Computed values

Be4HgTe4 in #160 by r²SCAN => heat of formation -0.37 eV per atom
TmTh2Pt2AgPbSn2 in P3m1 by HSEsol (remark: 4f levels left out) => calculated minimum direct band gap 1.05 eV
Cd4MgSe5 in #82 by HSE => calculated minimum direct band gap 1.94 eV
InSn4Sr in #71, (001) face by r²SCAN => workfunction 3.21 eV
LaPdSi3 in #107 by r²SCAN => net magnetization 0.00 μ_B/atom
Ga3Rh in #136, (101) face by r²SCAN => γ_surf 1.03 J m⁻²
Na2AlTaO5 in Cc by HSE => calculated minimum direct band gap 4.24 eV
AsEr2O12TlW2 in #15 by PBE0, of the electrons alone, at long wavelengths => refractive index 1.667, linear birefringence 0.011
MoOs4B5 in P-6m2 by r²SCAN => net magnetization 0.00 μ_B/atom
Ge4O3Se5 in #3 by r2SCAN with the gap of HSE06, with independent particles => film k at 193 nm 1.33, refractive index n of the film at 193 nm 2.27
PbCdO3 in R-3 by a learned potential, harmonic, on a structure that the potential relaxed and DFT didn't => lowest Γ-point optical phonon frequency from a machine-learned potential (negative if imaginary) 93 cm⁻¹, highest Γ-point phonon frequency without LO-TO splitting (machine-learning potential) 579 cm⁻¹, minimum phonon frequency over cell-doubling q-points with a machine-learned interatomic potential (negative values denote imaginary frequencies) 57 cm⁻¹, wavenumber of the largest imaginary mode from a machine-learned force field (written as negative, 0 if absent) 0 cm⁻¹, upper limit of the phonon spectrum predicted by an ML potential 584 cm⁻¹, ⟨ωph⟩ (ML potential) 296 cm⁻¹
N2TeY3 in #194 by r²SCAN => net magnetization 0.00 μ_B/atom
B4HoV in #65 by r²SCAN => heat of formation -0.79 eV per atom
huntite-type neodymium aluminium borate by HSE (remark: 4f levels left out) => calculated Eg 7.13 eV
In4SeS3 in R3m by HSE => calculated minimum direct band gap 1.53 eV
O9Ta2Ti2 in #12, temperature: 300 by Boltzmann equation in the hybrid HSE06 => orientationally averaged κph at room temperature from the BTE with HSE06 force constants 4.37 W/(m K), κL along the lowest-κL direction (HSE06, 300 K) 1.70 W/(m K), maximum-to-minimum directional phonon thermal conductivity ratio at room temperature from HSE06 4.1, mean relative phonon linewidth at room temperature (HSE06) 6.3 %, coherence (tunnelling) conductivity normalised to total κL at room temperature (HSE06 + BTE) 18.87 %